Calculated properties

Formula	Space group	Case	Method	Remark	Result
Au3Bi2In2	C2/m	-	r²SCAN	-	density of states within about 0.2 eV of the Fermi level 0.380 states/eV per atom
(0001)-oriented AuBi6Pd3Sb2 surface	R-3	slab thickness = 7.9 Å	r²SCAN	doubtful: the cells may differ in a second way, such as a distortion that only some of them made, so their differences needn't come from the stated change	density of states within about 0.2 eV of the Fermi level 0.473 states/eV per atom
(001)-oriented NiSbTe surface	P2_13	slab thickness = 6.3 Å	r²SCAN	-	density of states within about 0.2 eV of the Fermi level 0.806 states/eV per atom
Co8Cu	I4/mmm	-	HSE	-	density of states within about 0.2 eV of the Fermi level 0.353 states/eV per atom; spin polarisation near the Fermi level -43.63 %; largest spin moment on one atom 2.005 μB